[RPBE//rev-vdW-DF2] reaction H2* + O* → OH* + H* on Ru(10-11) (remark: not checked against measurements): reaction energy (each species adsorbed separately) = -0.14 eV
[RPBE//rev-vdW-DF2] surface reaction Al(CH3)Br_ads → AlBr_ads + CH3_ads over Mo(321) (remark: this method puts whole depositions too far uphill): reaction energy (each species adsorbed separately) = -0.94 eV
[ωB97M-V//r²SCAN+rVV10] methylated a-SiO2 (SiOCH model) with 2.8 Si-CH3 and 1.4 OH per nm², reaction [C4H12NSi]* + Ru(PhEt)(Et-chd) → [C4H12NSi]Ru(PhEt)* + Et-chd (Ru(PhEt)(Et-chd) = (1-ethyl-1,4-cyclohexadiene)(ethylbenzene)ruthenium) at a full inhibitor layer of bis(dimethylamino)dimethylsilane (bound by SiMe2(NMe2)2 + H* → SiC4H12N* + C2H7N; 0.7 per nm²), surface cell area 1.45 nm² (remark: not checked against measurements; one patch of a glass that a learned potential made; other bonds change too; the slab may have a lower form): reaction energy (from the separated reactants to the separated products) = 1.73 eV